Computed values

| Formula | Symmetry | Case | Theory | Remark | E_form [eV] |
|---|---|---|---|---|---|
| CoVS₃ | #11 | neutral S vacancy (4-fold site), 30-atom cell, from the pure elements | r2SCAN meta-GGA | doubtful: it includes the strain energy of another functional's geometry | 1.7 |
| YPt₅As | #123 | neutral Pt vacancy (10-fold site), 28-atom cell, from the pure elements | GGA-PBEsol | - | 1.3 |
| ScAl2N3 | P3m1 | neutral Sc vacancy (site 2 of 2), 48-atom cell, from the pure elements | r2SCAN meta-GGA | - | 9.5 |
| La3Pt7Ag2 | C2/m | neutral La vacancy (20-fold site), 36-atom cell, from the pure elements | optPBE-vdW | doubtful: it includes the strain energy of another functional's geometry | 2.6 |
| NbW₃S₅Se₃ | #156 | neutral W vacancy (site 3 of 3), 36-atom cell, from the pure elements | r²SCAN+D3(BJ) | - | 5.5 |
| ScZrIrAg | #216 | neutral Sc on the Ag site, 32-atom cell, from the pure elements | optB88-vdW | doubtful: it includes the strain energy of another functional's geometry | 0.6 |
| ordered BaSe₀.₂₅Te₀.₇₅ | #47 | neutral Ba vacancy (site 3 of 3), 32-atom cell, from the pure elements | r²SCAN+D3(BJ)-ATM | doubtful: it includes the strain energy of another functional's geometry | 7.0 |
| VRuCoPt | #47 | neutral Pt vacancy, 32-atom cell, from the pure elements | MACE-MPA-0 (machine-learned potential) | - | 3.1 |
| HfSn3S6Se2 | C2/m | neutral F interstitial, 24-atom cell, from the pure elements | GGA-PBEsol | - | -2.4 |
| Ba₄BiI₅ | #71 | neutral Ba vacancy (7-fold site), 30-atom cell, from the pure elements | r2SCAN meta-GGA | - | 4.4 |
| BaP₂O₄H₄ | #68 | neutral H vacancy, 44-atom cell, from the pure elements | MACE-MPA-0+D3(BJ) (machine-learned potential) | - | 1.3 |
| Hf₂ZrC₂N | #164 | neutral Zr on the Hf site, 24-atom cell, from the pure elements | r²SCAN+SOC | doubtful: it includes the strain energy of another functional's geometry | 0.1 |
| Sc4Ir2In | R-3m | neutral Sc vacancy (10-fold site), 49-atom cell, from the pure elements | GGA-PBEsol | - | 2.0 |
| RbKSe5 | Cm | neutral Se vacancy (4-fold site), 28-atom cell, from the pure elements | r2SCAN meta-GGA | - | 1.1 |
| Mo₂SSe₂Te | #160 | neutral Mo on the Te site, 24-atom cell, from the pure elements | r²SCAN+rVV10 | - | 3.8 |
| ZrTaSn₂S₈ | #10 | neutral Zr on the Sn site (site 1 of 2), 24-atom cell, from the pure elements | HSE06+D3(BJ) | doubtful: it includes the strain energy of another functional's geometry | -3.1 |
| BaAgF₅ | #2 | neutral F vacancy (site 3 of 5), 28-atom cell, from the pure elements | r²SCAN+D3(BJ) | doubtful: a label or description may not fit the structure that was computed | 1.9 |
| LaAl₂Si₂ | #164 | neutral Si vacancy, 45-atom cell, from the pure elements | MS-B86bl | doubtful: it includes the strain energy of another functional's geometry | 2.1 |
| ScIn₆AlN₈ | #12 | neutral In vacancy (site 1 of 3), 32-atom cell, from the pure elements | r²SCAN+rVV10 | - | 5.4 |
| TiMo₃S₇Se | #6 | neutral S vacancy (site 3 of 7), 24-atom cell, from the pure elements | TM | doubtful: it includes the strain energy of another functional's geometry | 2.6 |
| Zr₂Co₂Au | #127 | neutral Zr vacancy, 30-atom cell, from the pure elements | r2SCAN meta-GGA | doubtful: the cells may be in different spin or electronic states, so their differences needn't come from the stated change | 2.2 |
| Sn₃BiTe₄ | #166 | neutral O at an interstitial site, 32-atom cell, from the pure elements | SOGGA | doubtful: it includes the strain energy of another functional's geometry | -1.7 |
| PtSeTe | #12 | neutral Te on the Se site (site 2 of 2), 36-atom cell, from the pure elements | r²SCAN+D3(BJ) | - | 0.0 |
| Ag₃Cu₂Al₃ | #156 | neutral Cu on the Al site (next to 3 Ag and 9 Al), 32-atom cell, from the pure elements | WC | doubtful: it includes the strain energy of another functional's geometry | -0.1 |
| RbHg₂InTe₄ | #23 | neutral Hg on the In site, 32-atom cell, from the pure elements | GGA-PBEsol | - | 1.4 |
| Ca₂Rh₃As | #166 | neutral As vacancy, 24-atom cell, from the pure elements | GGA-PBEsol | - | 4.0 |
| AgAuS | P21/m | neutral Au vacancy, 36-atom cell, from the pure elements | rVV10 | - | 0.6 |
| Ba2Au5As3 | P-4m2 | neutral Kr interstitial, 30-atom cell, from the pure elements | r²SCAN+SOC | doubtful: it includes the strain energy of another functional's geometry | 3.0 |
| InAlPSb | P3m1 | neutral Al-on-Sb antisite, 36-atom cell, from the pure elements | PET-OMat-S (machine-learned potential) | - | 0.9 |
| Sr₂CaSnTe₄ | #10 | neutral Ca vacancy, 32-atom cell, from the pure elements | vdW-DF2 | - | 5.2 |
| Ag14GaSn | Amm2 | neutral Ag vacancy (site 6 of 7), 32-atom cell, from the pure elements | PET-OMat-S (machine-learned potential) | - | 0.4 |
| Y₆Ge₂Se₃S | #2 | neutral S on the Ge site, 36-atom cell, from the pure elements | r²SCAN+SOC | doubtful: it includes the strain energy of another functional's geometry | -2.1 |